r²SCAN+rVV10 predicts that Ga2 In3 P5 (space group I4̄m2) has a formation energy of -0.39 eV/atom.
r²SCAN predicts that Al4 B2 O1 (space group Cm) has a formation energy of -0.39 eV/atom.
LDA gives F4 Mg1 Zn1 (space group I4₁md) a formation energy of -3.06 eV/atom.
rev-vdW-DF2 gives Al1 N4 Ti3 (space group P3m1) (remark: doubtful: it includes the strain energy of another functional's geometry) a formation energy of -1.50 eV/atom.